{"compound": "Al1 F4 Ga1", "space_group": "C2/m, monoclinic", "method": "r2SCAN+rVV10", "calculated band gap E_g [eV]": 3.91}
{"compound": "In3 S6 Y1", "space_group": "P21/m, monoclinic", "system": "native In interstitial, in the growth that favours it most", "method": "r2SCAN with HSE06 band edges", "remark": "further charges may be stable", "energy of formation for net charge +3 with the electron chemical potential at the VBM [eV]": -2.67, "energy of formation for net charge +2 with the electron chemical potential at the VBM [eV]": -1.22, "energy of formation for net charge +1 with the electron chemical potential at the VBM [eV]": 0.26, "energy of formation for net charge 0 with the electron chemical potential at the VBM [eV]": 2.23}
{"compound": "C6H7BrN2O3Pb (001) surface", "space_group": "P21/c, monoclinic", "system": "outermost layer H, subsurface 2 H (out of H2N), N (out of H2N), C and C, from the bulk band edges", "method": "r2SCAN+rVV10", "CBM depth below vacuum [eV]": 3.59}
{"compound": "V3GeC", "space_group": "Cmcm", "system": "dilute Si solute", "method": "r²SCAN", "remark": "it replaces Ge", "dissolution energy at saturation [eV]": 0.15, "solute-induced volume change [Å³ per solute atom]": -2.0}